Calculated properties

- PdCr2Te6 [No. 162], isolated sheet, 2L: vdW-DF-C09 work function φ 4.99 eV
- Ti3Al7 [C2/m], (110) surface, 7.5 Å film: PBEsol work function φ 4.11 eV
- Ga4CuAg (101) surface [No. 123], slab thickness = 10.2 Å: r2SCAN work function φ 4.36 eV
- CuNiLaCa (010) surface [No. 38], slab thickness = 5.9 Å: HSE06 work function φ 3.29 eV
- Au5Ta (110) surface [No. 12], slab thickness = 11.1 Å: HSE06 work function φ 4.94 eV
- ScLa4 (101) surface [No. 139], slab thickness = 3.6 Å: LDA work function φ 3.09 eV
- Zn3Ni4Mn2 (001) surface [No. 12], slab thickness = 22.1 Å: r2SCAN work function φ 4.25 eV
- V2TaGe6 (001) surface [No. 21], slab thickness = 13.2 Å: r2SCAN work function φ 4.48 eV
- InFeHf2 (110) surface [No. 123], slab thickness = 10.7 Å: HISS work function φ 4.36 eV
- GaAuZr4 (101) surface [No. 124], slab thickness = 4.2 Å: HSE06 work function φ 3.67 eV
- Al2IrLa (110) surface [No. 63], slab thickness = 7.8 Å: EV93 work function φ 3.81 eV
- Ga2Rh3V (110) surface [No. 123], slab thickness = 4.0 Å: HSE12s work function φ 4.53 eV
- AlNi2Mg (110) surface [No. 123], slab thickness = 6.1 Å: r2SCAN work function φ 4.39 eV
- Ni3Ge (100) surface [No. 139], slab thickness = 3.6 Å: LDA work function φ 4.85 eV
- Zn3Y, (001) surface slab, thickness of about 10 Å, with substitution of the outermost Zn by Cd: HSE06 work function φ 3.09 eV
- Au4AgSn, (010) film, about 13 Å thick (on the ordered crystal's own axes), with In for the outermost Au: PBEsol work function φ 3.89 eV
- Ni2Si, (100) surface slab, thickness of about 8 Å, with substitution of the outermost Ni by Pt: HSE06 work function φ 5.10 eV
- Co5Ir (010) surface [No. 8], slab thickness = 7.6 Å: HSE06 work function φ 4.39 eV
- Pd2ZrMg (110) surface [No. 123], slab thickness = 9.1 Å: r2SCAN work function φ 3.91 eV
- Au5Co, (101) surface slab, ≈11-Å-thick layer, film plane {331} in the underlying cubic frame, outermost Au exchanged for Zn: HSE12 (remark: doubtful) work function φ 4.37 eV
- AgPdZr (110) surface [No. 107], slab thickness = 9.8 Å: r2SCAN+SOC work function φ 4.21 eV
- GaNiV (11-20) surface [No. 187], slab thickness = 10.1 Å: MS-PBEl work function φ 4.65 eV
- Cs2WBr6 [Fm-3m], (111) surface, 12.2 Å film: AM05 work function φ 3.76 eV
- Ni3GeSi [P-6m2], (11-20) surface, 5.7 Å film: PBEsol work function φ 4.90 eV
- Cu2MgBa (11-20) surface [No. 166], slab thickness = 9.0 Å: HSE06 work function φ 2.85 eV
- TaHfS2Se2, Sb dopant on a Hf site (Sb_Hf) in a sheet, on 1 of 6 sublattice sites: HSE06 (remark: doubtful) work function φ 4.89 eV
- GaIn7Se5S3, Ge dopant on an In site (Ge_In) (site 1 of 7) in a sheet, on 1 of 14 sublattice sites: PBEsol (remark: doubtful) work function φ 4.43 eV
- ordered InSe0.75S0.25, neutral In monovacancy (V_In) (site 3 of 8) in a sheet, simulation box of 32 atoms: r2SCAN (remark: doubtful) work function φ 5.81 eV
- Mo2V, (010) surface slab, ≈11-Å-thick layer, film plane {110} in the underlying cubic frame, outermost V exchanged for Nb: rMS-RPBEl work function φ 4.42 eV
- AlPt2Sc3 (100) surface [No. 71], slab thickness = 5.3 Å: r2SCAN+SOC work function φ 3.60 eV
- MnAsSe4 [No. 12], isolated sheet, 1-layer: rVV10 work function φ 5.57 eV
- Po [Pm-3m], (311) surface, 8.0 Å film: PBEsol work function φ 4.26 eV